DFT results

K2RaTa2O7 [I4/mmm]; r²SCAN; avg. Bader charge (K): 0.85 e; avg. Bader charge (Ra): 1.61 e; avg. Bader charge (Ta): 2.96 e; avg. Bader charge (O): -1.32 e
TiRhPd2 [P4/mmm]; r²SCAN; avg. Bader charge (Ti): 1.57 e; avg. Bader charge (Rh): -0.54 e; avg. Bader charge (Pd): -0.52 e
Ti6MoAl intermetallic [R-3m]; r²SCAN; avg. Bader charge (Ti): 0.63 e; avg. Bader charge (Mo): -2.35 e; avg. Bader charge (Al): -1.41 e
Ca2Zn3GaAl4 intermetallic [P-4m2]; r²SCAN; avg. Bader charge (Ca): 1.37 e; avg. Bader charge (Zn): -1.45 e; avg. Bader charge (Ga): -1.24 e; avg. Bader charge (Al): 0.71 e